Calculated properties

[r2SCAN+rVV10] bare Ru(0001), HfCl4 adsorbed on a full inhibitor layer of butanal (bound by butanal → C4H7O* + ½ H2; 3.8 per nm²), less one molecule per cell,, 1.57 nm² cell (remark: the inhibitors move aside, over an unknown barrier): shortest distance from the molecule's Cl to the surface's Ru = 2.43 Å, shortest distance from the molecule's Hf to the surface's Ru = 2.78 Å, shortest distance from the molecule's Hf to an inhibitor's O = 2.04 Å, height of the precursor's Hf above the undisturbed layer's top heavy atom = -1.9 Å, net Bader charge of the adsorbed molecule = -0.16 e